Calculated properties

hexagonal MoSSe (space group P-6m2, #187); PBE+D3(BJ); volume 18 Å3/atom